DD-PBE0 on HSE06 geometries predicts that N on O's site next to N on O's site in wurtzite ZnO (space group P63mc) (charge +1, spin 1/2, about C1 symmetry, nucleus: Zn with 2 O at 1.98 to 2.00 Å, 1 N at 2.10 Å and 1 Zn at 2.57 Å, 2.81 Å from the atom with the most spin) (remark: this charge is never the stable one) has a quadrupole coupling eQVzz/h of ⁶⁷Zn of 22.5 MHz and a net spin on the atom (in its Voronoi cell) of 0.034 electrons.